Compound	Symmetry	Theory	Bulk modulus [GPa]
monoclinic Ti3Nb2Cr2	#12	MACE-MPA-0 (machine-learned potential)	135
tetragonal BaSr4Y4	#139	SevenNet-l3i5 (machine-learned potential)	20
rhombohedral KClF6	#166	BLYP+D3	40
triclinic CuGe2O5	#2	MACE-MPA-0+D3(BJ) (machine-learned potential)	143